First-principles data

BaO$_{7}$SrV$_{2}$ (space group C2); PBEsol (remark: doubtful: the cell and its end members may not have kept one structure); formation energy referenced to the C2/m phases of Sr$_{2}$V$_{2}$O$_{7}$ and Ba$_{2}$V$_{2}$O$_{7}$: -0.310 meV per atom
ordered InP$_{0.75}$Sb$_{0.25}$ (space group Amm2), under biaxial strain of +1.5% in the (100) plane; SOGGA; lowest q = 0 optical phonon frequency ν$_{opt}$ (minus sign if imaginary): 35.27 cm^-1
RbSnInBr4Cl2 (space group C2), -2.4% biaxial strain in the (001) plane; r2SCAN+D3(BJ); lowest q = 0 optical phonon frequency ν$_{opt}$ (minus sign if imaginary): -27.88 cm^-1; ε$_{∞}$ (isotropic average): 3.241; directionally averaged long-wavelength refractive index: 1.800
ordered Cs$_{0.5}$Rb$_{0.5}$Te (space group Pmc2$_{1}$), under biaxial strain of -2% in the (001) plane; PET-OMat-S+D3(BJ) (machine-learned potential); atomic volume: 40 Å³ per atom
LuGaSe2 (space group R-3m); r2SCAN50; computed E$_{g}$ (direct): 3.991 eV
Ga$_{2}$Se$_{2}$Te (space group I4$_{1}$md), uniaxially strained by -0.5% along [001]; r2SCAN; E(ε) − E(0): 0.094 meV per atom; uniaxial tensile stress (negative in compression): -0.210 GPa
C2BiO3 (space group C2/m); r2SCAN+D3(BJ) (remark: without LO-TO splitting); ω$_{max}$(Γ): 1814 cm^-1
AsIn$_{4}$NP$_{2}$ (space group Amm2); PBEsol; lowest q = 0 optical phonon frequency ν$_{opt}$ (minus sign if imaginary): 37.62 cm^-1
Fr$_{2}$I$_{2}$K$_{2}$O (space group I4/mmm); r2SCAN+D3(BJ)-ATM; ΔH$_{f}$: -1.6 eV atom⁻¹
MgMnPt$_{2}$Sr (space group I$\bar{4}$m2); PET-OMat-S (machine-learned potential) (remark: not the ground state); G$_{Hill}$: 30.30 GPa; E$_{Hill}$: 80.56 GPa; elastic stiffness coefficient c$_{11}$: 104.6 GPa; elastic stiffness coefficient c$_{12}$: 57.62 GPa; elastic stiffness coefficient c$_{13}$: 64.70 GPa; elastic stiffness coefficient c$_{33}$: 133.2 GPa
15R-zinc monosulfide (space group R3m), uniaxially strained by +3.6% along [11$\bar{2}$0]; r2SCAN; lowest q = 0 optical phonon frequency ν$_{opt}$ (minus sign if imaginary): 48.46 cm^-1; ε$_{∞}$ (isotropic average): 5.402; directionally averaged long-wavelength refractive index: 2.324 [experiment: unstrained ZnS (zincblende, F-43m): electronic permittivity = 5.07; unstrained ZnS (β, F-43m): refractive index = 2.4]
Be$_{2}$Cd$_{2}$HgS$_{5}$ (space group R3m); PBEsol; elastic Debye temperature θ$_{D}$: 260.9 K